Ag$_{8}$AlGa$_{3}$ [Cm] was studied in r²SCAN, where its density of states within about 0.4 eV of the Fermi energy equals 0.291 states/eV per atom and its enthalpy of mixing ΔH$_{mix}$ from the Cmmm end members Ag$_{2}$Al and Ag$_{2}$Ga equals 3.074 meV per atom.